Calculated properties

* Mg2ThSe4 (Cccm): r2SCAN+rVV10 magnetization M 0.00 μB/atom
* YCu2As2 (P-3m1): DFT (r2SCAN) magnetization M 0.00 μB/atom
* Rh3Te4 (C2/m): DFT (PBE) magnetization M 0.00 μB/atom
* SrCaMg2Si2 (Pmn2_1): DFT (r2SCAN) magnetization M 0.00 μB/atom
* LiEuSb (P-6m2): DFT (r2SCAN) magnetization M 2.33 μB/atom
* BaGe6 (Cmcm): DFT (r2SCAN) magnetization M 0.00 μB/atom
* ZrTi2N (C222_1): DFT (r2SCAN) magnetization M 0.00 μB/atom
* CsOsO4 (I4_1/a): DFT (r2SCAN) magnetization M 0.00 μB/atom
* chalcopyrite MgSiP2: DFT (PBE) magnetization M 0.00 μB/atom
* K2SbBr6 (P21/c): r2SCAN+rVV10 magnetization M 0.00 μB/atom
* NiPtO2 (R-3m): DFT (r2SCAN) magnetization M 0.26 μB/atom
* Ni3V2O8 (Cmce): r2SCAN+U (remark: the magnetic order is undecided) magnetization M 0.15 μB/atom